Computed values

r²SCAN gives an O atom (bonded to 2 In, 1 Ga and 1 Zn; 3.05 Å from the defect) at interstitial H (charge +1; as a hydroxyl; nearest metals Ga at 2.5 Å, In at 2.7 Å, In at 2.9 Å, Zn at 3.1 Å and Ga at 3.1 Å) in a-InGaZnO (In:Ga:Zn = 2:3:1) (remark: not checked against measurements; a learned potential made the glass; without the cell's charged background, about 0.2 eV higher per unit of positive charge; with the core hole its sign may differ) an initial-state O 1s core-level binding energy shift relative to the O average in the defect-free film of 0.33 eV and a ΔEB(O 1s, initial state) with respect to the same site in the defect-free cell of 0.14 eV. r²SCAN predicts that an O atom (bonded to 3 In and 1 Zn; 3.37 Å from the defect) at an O vacancy (charge +2; the missing O was bonded to 2 In, 1 Ga and 1 Zn; nearest metals In at 1.9 Å, Ga at 2.0 Å, In at 2.6 Å, In at 2.9 Å and Zn at 3.2 Å) in amorphous In-Ga-Zn oxide (In:Ga:Zn = 3:1:2) (remark: not checked against measurements; a learned potential made the glass; includes a lasting rearrangement of the glass; without the cell's charged background, about 0.2 eV higher per unit of positive charge; with the core hole its sign may differ) has an initial-state O 1s core-level binding energy shift relative to the O average in the defect-free film of 0.33 eV and a ΔEB(O 1s, initial state) with respect to the same site in the defect-free cell of 0.05 eV. r²SCAN predicts that an O atom (bonded to 1 In and 2 Ga; 2.63 Å from the defect) at interstitial H (charge +1; as a hydroxyl; nearest metals Ga at 2.3 Å, Ga at 2.5 Å, Ga at 2.7 Å, In at 2.9 Å and In at 3.1 Å) in a-In-Ga-O (cation ratio In:Ga = 1:5) (remark: not checked against measurements; a learned potential made the glass; without the cell's charged background, about 0.2 eV higher per unit of positive charge; with the core hole its sign may differ) has an initial-state O 1s core-level binding energy shift relative to the O average in the defect-free film of -0.41 eV and a ΔEB(O 1s, initial state) with respect to the same site in the defect-free cell of 0.18 eV. r²SCAN gives an O atom (bonded to 1 Ga and 2 Zn; 2.80 Å from the defect) at interstitial H (charge -1; as H on metal; nearest metals Zn at 1.6 Å, Zn at 2.0 Å, Zn at 2.7 Å, Zn at 2.9 Å and Zn at 3.0 Å) in a-Ga-Zn-O (cation ratio Ga:Zn = 1:2) (remark: not checked against measurements; a learned potential made the glass; usually not the lowest form at this charge; includes a lasting rearrangement of the glass; without the cell's charged background, about 0.2 eV higher per unit of positive charge; with the core hole its sign may differ) an initial-state O 1s core-level binding energy shift relative to the O average in the defect-free film of 0.22 eV and a ΔEB(O 1s, initial state) with respect to the same site in the defect-free cell of -0.04 eV. r²SCAN predicts that an O atom (of a hydroxyl; neighbours Ga at 1.87 Å (which has 5 O), Zn at 2.05 Å (4 O); H at 1.022 Å; 1.02 Å from the defect) at interstitial H (charge +1; as a hydroxyl; nearest metals Ga at 2.4 Å, Ga at 2.5 Å, Zn at 2.6 Å, Zn at 2.7 Å and Ga at 2.9 Å) in a-InGaZnO (In:Ga:Zn = 1:3:6) (remark: not checked against measurements; a learned potential made the glass; without the cell's charged background, about 0.2 eV higher per unit of positive charge; with the core hole its sign may differ) has an initial-state O 1s core-level binding energy shift relative to the O average in the defect-free film of 0.69 eV and a ΔEB(O 1s, initial state) with respect to the same site in the defect-free cell of 1.23 eV. r²SCAN predicts that an O atom (bonded to 1 In and 2 Ga; 3.08 Å from the defect) at an O vacancy (charge +2; the missing O was bonded to 3 Ga; nearest metals Ga at 2.3 Å, Ga at 2.3 Å, Ga at 2.9 Å, Zn at 3.0 Å and Ga at 3.0 Å) in a-InGaZnO (In:Ga:Zn = 1:4:1) (remark: not checked against measurements; a learned potential made the glass; includes a lasting rearrangement of the glass; without the cell's charged background, about 0.2 eV higher per unit of positive charge; with the core hole its sign may differ) has an initial-state O 1s core-level binding energy shift relative to the O average in the defect-free film of 0.46 eV and a ΔEB(O 1s, initial state) with respect to the same site in the defect-free cell of 0.11 eV. r²SCAN gives an O atom (bonded to 2 In and 2 Zn; 3.01 Å from the defect) at an O vacancy holding one H (charge -1; as H on metal; the missing O was bonded to 2 In and 2 Zn; nearest metals Zn at 1.8 Å, In at 1.8 Å, Zn at 2.3 Å, In at 2.3 Å and Zn at 3.3 Å) in a-In-Zn-O (cation ratio In:Zn = 2:1) (remark: not checked against measurements; a learned potential made the glass; the structure isn't a minimum in HSE06; it may ionize in a larger cell; metals trap two of the electrons, and in HSE06 such forms are almost never as stable as charge +1; without the cell's charged background, about 0.2 eV higher per unit of positive charge; with the core hole its sign may differ) an initial-state O 1s core-level binding energy shift relative to the O average in the defect-free film of 0.12 eV and a ΔEB(O 1s, initial state) with respect to the same site in the defect-free cell of 0.15 eV. r²SCAN predicts that an O atom (bonded to 4 Ga; to 3 Ga without the defect; 2.82 Å from the defect) at interstitial H (charge -1; as H on metal; nearest metals Ga at 1.6 Å, Zn at 2.0 Å, Ga at 3.1 Å, Zn at 3.1 Å and Zn at 3.2 Å) in a-Ga-Zn-O (cation ratio Ga:Zn = 5:1) (remark: not checked against measurements; a learned potential made the glass; usually not the lowest form at this charge; includes a lasting rearrangement of the glass; without the cell's charged background, about 0.2 eV higher per unit of positive charge; with the core hole its sign may differ) has an initial-state O 1s core-level binding energy shift relative to the O average in the defect-free film of 0.67 eV and a ΔEB(O 1s, initial state) with respect to the same site in the defect-free cell of -0.10 eV. r²SCAN gives an O atom (bonded to 1 Ga and 3 Zn; 3.89 Å from the defect) at an O vacancy (charge +2; the missing O was bonded to 2 Ga and 1 Zn; nearest metals Ga at 2.0 Å, Ga at 2.1 Å, Zn at 2.5 Å, Ga at 3.3 Å and Ga at 3.4 Å) in amorphous Ga-Zn oxide (Ga:Zn = 1:1) (remark: not checked against measurements; a learned potential made the glass; without the cell's charged background, about 0.2 eV higher per unit of positive charge; with the core hole its sign may differ) an initial-state O 1s core-level binding energy shift relative to the O average in the defect-free film of 0.57 eV and a ΔEB(O 1s, initial state) with respect to the same site in the defect-free cell of -0.03 eV. r²SCAN gives an O atom (bonded to 2 In and 1 Ga; 3.42 Å from the defect) at interstitial H (charge -1; as a hydroxyl; nearest metals In at 2.6 Å, In at 2.6 Å, In at 2.8 Å, In at 2.9 Å and In at 3.3 Å) in amorphous In-Ga oxide (In:Ga = 2:1) (remark: not checked against measurements; a learned potential made the glass; metals trap two of the electrons, and in HSE06 such forms are almost never as stable as charge +1; without the cell's charged background, about 0.2 eV higher per unit of positive charge; with the core hole its sign may differ) an initial-state O 1s core-level binding energy shift relative to the O average in the defect-free film of -0.74 eV and a ΔEB(O 1s, initial state) with respect to the same site in the defect-free cell of 0.12 eV. r²SCAN predicts that an O atom (bonded to 2 Ga and 1 Zn; 2.16 Å from the defect) at an O vacancy with one H 3.6 Å away (charge -1; as H on metal; the missing O was bonded to 2 Ga and 1 Zn; the metals nearest to the vacant site are Ga at 1.5 Å, Ga at 1.6 Å, Zn at 2.1 Å, Ga at 3.2 Å and Ga at 3.2 Å) in a-Ga-Zn-O (cation ratio Ga:Zn = 2:1) (remark: not checked against measurements; a learned potential made the glass; metals trap two of the electrons; includes a lasting rearrangement of the glass; without the cell's charged background, about 0.2 eV higher per unit of positive charge; with the core hole its sign may differ) has an initial-state O 1s core-level binding energy shift relative to the O average in the defect-free film of -0.27 eV and a ΔEB(O 1s, initial state) with respect to the same site in the defect-free cell of 0.13 eV. r²SCAN gives an O atom (neighbours Zn at 1.91 Å (which has 4 O), In at 2.08 Å (5 O), In at 2.15 Å (5 O); 2.53 Å from the defect) at interstitial H (charge -1; as H on metal; nearest metals In at 1.9 Å, In at 2.2 Å, Ga at 2.8 Å, Zn at 2.9 Å and In at 2.9 Å) in amorphous In-Ga-Zn oxide (In:Ga:Zn = 3:1:1) (remark: not checked against measurements; a learned potential made the glass; usually not the lowest form at this charge; without the cell's charged background, about 0.2 eV higher per unit of positive charge; with the core hole its sign may differ) an initial-state O 1s core-level binding energy shift relative to the O average in the defect-free film of -0.47 eV and a ΔEB(O 1s, initial state) with respect to the same site in the defect-free cell of -0.80 eV. r²SCAN gives an O atom (bonded to 3 In; 2.20 Å from the defect) at an O vacancy (charge +2; the missing O was bonded to 3 In and 1 Zn; nearest metals In at 2.0 Å, Zn at 2.2 Å, In at 2.2 Å, In at 2.9 Å and Zn at 3.1 Å) in a-InGaZnO (In:Ga:Zn = 10:1:1) (remark: not checked against measurements; a learned potential made the glass; includes a lasting rearrangement of the glass; without the cell's charged background, about 0.2 eV higher per unit of positive charge; with the core hole its sign may differ) an initial-state O 1s core-level binding energy shift relative to the O average in the defect-free film of 0.31 eV and a ΔEB(O 1s, initial state) with respect to the same site in the defect-free cell of 0.47 eV. r²SCAN predicts that an O atom (bonded to 3 In; 2.99 Å from the defect) at an O vacancy (charge +2; the missing O was bonded to 4 In; nearest metals In at 2.3 Å, In at 2.4 Å, In at 2.6 Å, In at 2.7 Å and Ga at 3.3 Å) in amorphous In-Ga-Zn oxide (In:Ga:Zn = 3:2:1) (remark: not checked against measurements; a learned potential made the glass; the structure isn't a minimum in HSE06; without the cell's charged background, about 0.2 eV higher per unit of positive charge; with the core hole its sign may differ) has an initial-state O 1s core-level binding energy shift relative to the O average in the defect-free film of -0.12 eV and a ΔEB(O 1s, initial state) with respect to the same site in the defect-free cell of 0.20 eV. r²SCAN predicts that an O atom (of a hydroxyl; neighbours Ga at 1.87 Å (which has 4 O), In at 2.18 Å (5 O); H at 0.990 Å; 0.99 Å from the defect) at interstitial H (charge +1; as a hydroxyl; nearest metals In at 2.5 Å, Ga at 2.5 Å, Zn at 2.9 Å, In at 2.9 Å and In at 3.1 Å) in amorphous In-Ga-Zn oxide (In:Ga:Zn = 5:1:3) (remark: not checked against measurements; a learned potential made the glass; includes a lasting rearrangement of the glass; without the cell's charged background, about 0.2 eV higher per unit of positive charge; with the core hole its sign may differ) has an initial-state O 1s core-level binding energy shift relative to the O average in the defect-free film of 0.98 eV and a ΔEB(O 1s, initial state) with respect to the same site in the defect-free cell of 0.81 eV. r²SCAN predicts that an O atom (bonded to 1 In, 1 Ga and 2 Zn; 3.50 Å from the defect) at an O vacancy with one H 3.9 Å away (charge -1; as H on metal; the missing O was bonded to 1 Ga and 3 Zn; the metals nearest to the vacant site are Ga at 1.6 Å, Zn at 1.6 Å, Ga at 2.0 Å, Ga at 3.2 Å and Ga at 3.3 Å) in a-InGaZnO (In:Ga:Zn = 1:3:2) (remark: not checked against measurements; a learned potential made the glass; it may ionize in a larger cell; metals trap two of the electrons, and in HSE06 such forms are almost never as stable as charge +1; without the cell's charged background, about 0.2 eV higher per unit of positive charge; with the core hole its sign may differ) has an initial-state O 1s core-level binding energy shift relative to the O average in the defect-free film of -0.19 eV and a ΔEB(O 1s, initial state) with respect to the same site in the defect-free cell of -0.11 eV. r²SCAN gives an O atom (bonded to 1 In, 1 Ga and 1 Zn; 2.52 Å from the defect) at an O vacancy holding one H (charge -1; as H on metal; the missing O was bonded to 2 Ga and 1 Zn; nearest metals Ga at 1.4 Å, Zn at 1.9 Å, Ga at 2.3 Å, Ga at 3.0 Å and Zn at 3.4 Å) in InGaZnO₄ in the amorphous phase (remark: not checked against measurements; a learned potential made the glass; it may ionize in a larger cell; metals trap two of the electrons, and in HSE06 such forms are almost never as stable as charge +1; without the cell's charged background, about 0.2 eV higher per unit of positive charge; with the core hole its sign may differ) an initial-state O 1s core-level binding energy shift relative to the O average in the defect-free film of -0.45 eV and a ΔEB(O 1s, initial state) with respect to the same site in the defect-free cell of -0.30 eV. r²SCAN predicts that an O atom (bonded to 1 In and 3 Ga; 3.11 Å from the defect) at an O vacancy holding two H (charge +2; as one H on metal and a hydroxyl; the missing O was bonded to 3 Ga; nearest metals Ga at 1.8 Å, Ga at 2.3 Å, Ga at 2.7 Å, Ga at 3.0 Å and Ga at 3.0 Å) in amorphous In-Ga oxide (In:Ga = 1:2) (remark: not checked against measurements; a learned potential made the glass; without the cell's charged background, about 0.2 eV higher per unit of positive charge; with the core hole its sign may differ) has an initial-state O 1s core-level binding energy shift relative to the O average in the defect-free film of 0.51 eV and a ΔEB(O 1s, initial state) with respect to the same site in the defect-free cell of -0.22 eV. r²SCAN predicts that an O atom (bonded to 4 Zn; 3.73 Å from the defect) at an O vacancy holding one H (charge +1; as H on metal; the missing O was bonded to 2 Ga and 1 Zn; nearest metals Ga at 1.9 Å, Ga at 2.0 Å, Zn at 2.6 Å, Zn at 3.0 Å and Zn at 3.4 Å) in a-Ga-Zn-O (cation ratio Ga:Zn = 1:5) (remark: not checked against measurements; a learned potential made the glass; without the cell's charged background, about 0.2 eV higher per unit of positive charge; with the core hole its sign may differ) has an initial-state O 1s core-level binding energy shift relative to the O average in the defect-free film of -0.17 eV and a ΔEB(O 1s, initial state) with respect to the same site in the defect-free cell of 0.02 eV. r²SCAN predicts that an O atom (bonded to 3 Ga; 3.68 Å from the defect) at an O vacancy with one H 3.0 Å away (charge -1; as H on metal; the missing O was bonded to 3 Ga; the metals nearest to the vacant site are Ga at 1.0 Å, Ga at 1.8 Å, Ga at 2.5 Å, Ga at 3.0 Å and Ga at 3.2 Å) in Ga₂O₃ in the amorphous phase (remark: not checked against measurements; a learned potential made the glass; metals trap two of the electrons; includes a lasting rearrangement of the glass; without the cell's charged background, about 0.2 eV higher per unit of positive charge; with the core hole its sign may differ) has an initial-state O 1s core-level binding energy shift relative to the O average in the defect-free film of -0.47 eV and a ΔEB(O 1s, initial state) with respect to the same site in the defect-free cell of -0.20 eV. r²SCAN predicts that an O atom (neighbours Zn at 1.96 Å (which has 5 O), Zn at 1.99 Å (3 O), Zn at 2.00 Å (3 O), Zn at 2.00 Å (4 O); 2.54 Å from the defect) at an O vacancy holding one H (charge -1; as H on metal; the missing O was bonded to 2 Ga and 1 Zn; nearest metals Ga at 1.5 Å, Ga at 1.7 Å, Zn at 2.1 Å, Zn at 3.2 Å and Zn at 3.4 Å) in a-InGaZnO (In:Ga:Zn = 1:1:2) (remark: not checked against measurements; a learned potential made the glass; metals trap two of the electrons, and in HSE06 such forms are almost never as stable as charge +1; without the cell's charged background, about 0.2 eV higher per unit of positive charge; with the core hole its sign may differ) has an initial-state O 1s core-level binding energy shift relative to the O average in the defect-free film of -0.57 eV and a ΔEB(O 1s, initial state) with respect to the same site in the defect-free cell of -0.59 eV. r²SCAN predicts that an O atom (bonded to 4 In; 3.20 Å from the defect) at an O vacancy holding two H (charge +2; as one H on metal and a hydroxyl; the missing O was bonded to 4 In; nearest metals In at 2.1 Å, In at 2.1 Å, In at 2.4 Å, In at 2.6 Å and In at 3.5 Å) in In₂O₃ in the amorphous phase (remark: not checked against measurements; a learned potential made the glass; without the cell's charged background, about 0.2 eV higher per unit of positive charge; with the core hole its sign may differ) has an initial-state O 1s core-level binding energy shift relative to the O average in the defect-free film of 0.49 eV and a ΔEB(O 1s, initial state) with respect to the same site in the defect-free cell of 0.04 eV. r²SCAN predicts that an O atom (bonded to 2 In and 2 Zn; 3.00 Å from the defect) at an O vacancy with one H 3.6 Å away (charge -1; as H on metal; the missing O was bonded to 1 In and 3 Zn; the metals nearest to the vacant site are In at 2.0 Å, Zn at 2.1 Å, In at 2.4 Å, In at 2.6 Å and Zn at 3.1 Å) in a-In-Zn-O (cation ratio In:Zn = 1:1) (remark: not checked against measurements; a learned potential made the glass; it may ionize in a larger cell; metals trap two of the electrons, and in HSE06 such forms are almost never as stable as charge +1; without the cell's charged background, about 0.2 eV higher per unit of positive charge; with the core hole its sign may differ) has an initial-state O 1s core-level binding energy shift relative to the O average in the defect-free film of 0.04 eV and a ΔEB(O 1s, initial state) with respect to the same site in the defect-free cell of 0.25 eV. r²SCAN gives an O atom (bonded to 2 In and 2 Zn; 3.45 Å from the defect) at an O vacancy holding one H (charge +1; as H on metal; the missing O was bonded to 1 In and 3 Zn; nearest metals Zn at 1.8 Å, Zn at 1.8 Å, Zn at 2.0 Å, In at 2.4 Å and Ga at 3.6 Å) in a-InGaZnO (In:Ga:Zn = 1:1:4) (remark: not checked against measurements; a learned potential made the glass; without the cell's charged background, about 0.2 eV higher per unit of positive charge; with the core hole its sign may differ) an initial-state O 1s core-level binding energy shift relative to the O average in the defect-free film of 0.80 eV and a ΔEB(O 1s, initial state) with respect to the same site in the defect-free cell of 0.00 eV.